{"formula": "K2OsO2F4", "sg": "C2/m, #12", "xc": "HSE", "energy of formation [eV per atom]": -2.03}
{"formula": "Mg3CdTe4", "sg": "Pm-3m, #221", "xc": "TM", "energy of formation [eV per atom]": -0.70}
{"formula": "Sc4SbTe4", "sg": "C2/m, #12", "xc": "r²SCAN", "energy of formation [eV per atom]": -1.39}
{"formula": "Mo2SeTe3", "sg": "Cm, #8", "case": "2D form, 1 ML", "xc": "rVV10", "energy of formation [eV per atom]": -0.17}